Calculated properties

DFT-r2SCAN run on Hf3TaNi2 in Fmm2, #42, neutral Ni_Hf center (next to 7 Hf, 4 Ni and 4 Ta), 36-site supercell finished: density of states within about 0.4 eV of the Fermi level = 0.926 states/eV per atom
DFT-PBEsol run on Ta4SiC2 in Cmcm, #63, neutral H_i center, 42-atom supercell, referenced to the pure elements finished: defect formation energy = 0.24 eV
DFT-PBEsol run on NaSnF2Br in P21/m, #11 finished: volume = 20.4 Å³ per atom
MGGAC run on Ti2Nb, (001)-cut slab, thickness of about 13 Å, with substitution of the outermost Ti by Zr finished: density of states within about 0.2 eV of the Fermi level = 1.497 states/eV per atom
r2SCAN-L run on Hf5TiC6 in P4/mmm, #123, neutral V_Hf center (site 3 of 3), 48-atom supercell, referenced to the pure elements (remark: doubtful: it includes the strain energy of another functional's geometry) finished: defect formation energy = 9.11 eV
BEEF-vdW run on PdFe2Cu2Ni2 in P-1, #2 (remark: doubtful: it includes the strain energy of another functional's geometry) finished: energy of mixing from PdCu4Ni2 and PdFe4Ni2 in the P-1 structure = 16.50 meV/atom
DFT-PBEsol run on Cu2O3 in Cmmm, neutral Cu vacancy (site 1 of 3), 30-atom cell finished: density of states within about 0.4 eV of the Fermi level = 0.734 states/eV per atom, spin polarisation near the Fermi level = -8.26 %, net spin moment of the cell = 3.13 μB, largest spin moment on one atom = 0.214 μB
SG4 run on BaV2F12 in P1, #1, 2D form, 1-layer slab (remark: doubtful: it includes the strain energy of another functional's geometry) finished: energy of formation = -2.93 eV per atom
DFT-HSE06 run on V5MoFe2 in I4/mmm, #139 finished: elastic constant C33 = 480.1 GPa, elastic constant C44 = 86.00 GPa, Poisson's ratio (Hill average) = 0.293
vdW-DF2 run on MnAg4Au4Cu2 in Cm (remark: doubtful: it includes the strain energy of another functional's geometry) finished: energy of formation = 0.18 eV per atom
DFT-HSE06 run on molybdenite (molybdenum(IV) sulfide) in P63/mmc, #194 finished: calculated widest gap near the Fermi level = 1.494 eV, calculated gap between filled and empty levels = 1.494 eV
DFT-HSE06 run on Ta3Mo5(100) surface in I4/mmm, #139, 4.5 Å slab finished: calculated band gap = 0.00 eV